First-principles data

According to r²SCAN, an O atom (bonded to 2 In, 1 Ga and 1 Zn; 3.81 Å from the defect) at interstitial H (charge -1; as H on metal; nearest metals Zn at 1.6 Å, Ga at 1.8 Å, Ga at 2.7 Å, In at 3.1 Å and Ga at 3.3 Å) in InGaZnO₄ in the amorphous phase (remark: not checked against measurements; a learned potential made the glass; usually not the lowest form at this charge; without the cell's charged background, about 0.2 eV higher per unit of positive charge; with the core hole its sign may differ) has an initial-state O 1s core-level binding energy shift relative to the O average in the defect-free film of -0.06 eV and an initial-state chemical shift of the O 1s XPS binding energy from the same atom's defect-free value of -0.28 eV.